DFT results

1. NiSi (Pnma), Na in solid solution, chemical potentials bounded by the elemental phases or spontaneous vacancy formation, competing compounds not considered: RPBE on r2SCAN geometries (remark: not checked against measurements) equilibrium activation energy for diffusion by the interstitial mechanism, relative to its most stable site (Ni-rich limit) 4.59 eV, equilibrium activation energy for diffusion by the interstitial mechanism, relative to its most stable site (Si-rich limit) 3.67 eV
2. Si2Ta (P6222), Au in solid solution, chemical potentials bounded by the elemental phases or spontaneous vacancy formation, competing compounds not considered: PBEsol on r2SCAN geometries (remark: not checked against measurements) equilibrium activation energy for diffusion by the interstitial mechanism, relative to its most stable site (Ta-rich limit) 5.11 eV, equilibrium activation energy for diffusion by the interstitial mechanism, relative to its most stable site (Si-rich limit) 4.24 eV
3. NNb2 (P-31m), Ni in solid solution, chemical potentials bounded by the elemental phases or spontaneous vacancy formation, competing compounds not considered: optB86b-vdW on r2SCAN geometries (remark: not checked against measurements) equilibrium activation energy for diffusion by the interstitial mechanism, relative to its most stable site (Nb-rich limit) 2.16 eV, equilibrium activation energy for diffusion by the interstitial mechanism, relative to its most stable site (N-rich limit) 3.70 eV
4. HfN (Fm-3m), Si in solid solution, chemical potentials bounded by the elemental phases or spontaneous vacancy formation, competing compounds not considered: optB86b-vdW on r2SCAN geometries (remark: not checked against measurements) equilibrium activation energy for diffusion by the interstitial mechanism, relative to its most stable site (Hf-rich limit) 8.00 eV, equilibrium activation energy for diffusion by the interstitial mechanism, relative to its most stable site (N-rich limit) 7.78 eV
5. Si2Ti (Fddd), Au in solid solution, chemical potentials bounded by the elemental phases or spontaneous vacancy formation, competing compounds not considered: r²SCAN (remark: not checked against measurements) equilibrium activation energy for diffusion by the interstitial mechanism, relative to its most stable site (Ti-rich limit) 3.24 eV, equilibrium activation energy for diffusion by the interstitial mechanism, relative to its most stable site (Si-rich limit) 2.56 eV
6. MoP (P-6m2), Al in solid solution, chemical potentials bounded by the elemental phases or spontaneous vacancy formation, competing compounds not considered: PBEsol on r2SCAN geometries (remark: not checked against measurements) equilibrium activation energy for diffusion by the interstitial mechanism, relative to its most stable site (Mo-rich limit) 5.59 eV, equilibrium activation energy for diffusion by the interstitial mechanism, relative to its most stable site (P-rich limit) 5.05 eV
7. Ta2C (P-3m1), dissolved Si, rich limits set by the pure elements or spontaneous vacancies, ignoring other compounds: r²SCAN (remark: not checked against measurements) equilibrium activation energy for diffusion by the interstitial mechanism, relative to its most stable site (Ta-rich limit) 5.52 eV, equilibrium activation energy for diffusion by the interstitial mechanism, relative to its most stable site (C-rich limit) 5.49 eV
8. ZrN (Fm-3m), dissolved Ag, rich limits set by the pure elements or spontaneous vacancies, ignoring other compounds: RPBE on r2SCAN geometries (remark: not checked against measurements) equilibrium activation energy for diffusion by the interstitial mechanism, relative to its most stable site (Zr-rich limit) 6.99 eV, equilibrium activation energy for diffusion by the interstitial mechanism, relative to its most stable site (N-rich limit) 8.96 eV
9. NTa2 (P-31m), Mo in solid solution, chemical potentials bounded by the elemental phases or spontaneous vacancy formation, competing compounds not considered: r²SCAN (remark: not checked against measurements; a lower, disordered structure isn't counted; this route is in doubt) equilibrium activation energy for diffusion by the interstitial mechanism, relative to its most stable site (Ta-rich limit) 8.19 eV, equilibrium activation energy for diffusion by the interstitial mechanism, relative to its most stable site (N-rich limit) 9.74 eV
10. B2Zr (P6/mmm), Al in solid solution, chemical potentials bounded by the elemental phases or spontaneous vacancy formation, competing compounds not considered: r²SCAN (remark: not checked against measurements; may not be converged with the cell's size; this route is in doubt) equilibrium activation energy for diffusion by the interstitial mechanism, relative to its most stable site (Zr-rich limit) 10.62 eV, equilibrium activation energy for diffusion by the interstitial mechanism, relative to its most stable site (B-rich limit) 11.97 eV
11. Ta (Im-3m), dissolved Ru: r²SCAN (remark: this method missed its lab check; this route is in doubt) Q_int (equilibrium, from the most stable site) 4.53 eV
12. Si3Ti5 (P63/mcm), Cu in solid solution, chemical potentials bounded by the elemental phases or spontaneous vacancy formation, competing compounds not considered: r²SCAN (remark: not checked against measurements) equilibrium activation energy for diffusion by the interstitial mechanism, relative to its most stable site (Ti-rich limit) 1.50 eV, equilibrium activation energy for diffusion by the interstitial mechanism, relative to its most stable site (Si-rich limit) 1.08 eV
13. CTa (Fm-3m), Zn in solid solution, chemical potentials bounded by the elemental phases or spontaneous vacancy formation, competing compounds not considered: PBEsol on r2SCAN geometries (remark: not checked against measurements) equilibrium activation energy for diffusion by the interstitial mechanism, relative to its most stable site (Ta-rich limit) 7.59 eV, equilibrium activation energy for diffusion by the interstitial mechanism, relative to its most stable site (C-rich limit) 8.02 eV
14. MoSi2 (I4/mmm), Sn in solid solution, chemical potentials bounded by the elemental phases or spontaneous vacancy formation, competing compounds not considered: RPBE on r2SCAN geometries (remark: not checked against measurements; may not be converged with the cell's size; a lower, disordered structure isn't counted; this route is in doubt) equilibrium activation energy for diffusion by the interstitial mechanism, relative to its most stable site (Mo-rich limit) 8.07 eV, equilibrium activation energy for diffusion by the interstitial mechanism, relative to its most stable site (Si-rich limit) 7.38 eV
15. Si2W (I4/mmm), Mg in solid solution, chemical potentials bounded by the elemental phases or spontaneous vacancy formation, competing compounds not considered: PBEsol on r2SCAN geometries (remark: not checked against measurements; may not be converged with the cell's size; this route is in doubt) equilibrium activation energy for diffusion by the interstitial mechanism, relative to its most stable site (W-rich limit) 8.59 eV, equilibrium activation energy for diffusion by the interstitial mechanism, relative to its most stable site (Si-rich limit) 7.92 eV
16. NV2 (P-31m), Co in solid solution, chemical potentials bounded by the elemental phases or spontaneous vacancy formation, competing compounds not considered: PBEsol on r2SCAN geometries (remark: not checked against measurements) equilibrium activation energy for diffusion by the interstitial mechanism, relative to its most stable site (V-rich limit) 3.11 eV, equilibrium activation energy for diffusion by the interstitial mechanism, relative to its most stable site (N-rich limit) 4.80 eV
17. N3Ta4 (I4/mmm), Ni in solid solution, chemically ordered phase, element-rich limits from the elemental references or spontaneous vacancies, no competing phases considered: RPBE on r2SCAN geometries (remark: not checked against measurements; this route is in doubt) equilibrium activation energy for diffusion by the interstitial mechanism, relative to its most stable site (Ta-rich limit) 5.39 eV, equilibrium activation energy for diffusion by the interstitial mechanism, relative to its most stable site (N-rich limit) 5.48 eV